Simulation summary

## Al9 Co2 Sc3 (Immm)
r2SCAN meta-GGA results
bulk modulus: 101 GPa